{"formula": "Sc3SiN", "case": "(100) film, about 9 Å thick (on the ordered crystal's own axes), with Ga for the outermost Sc", "xc": "r²SCAN", "electron work function [eV]": 3.98}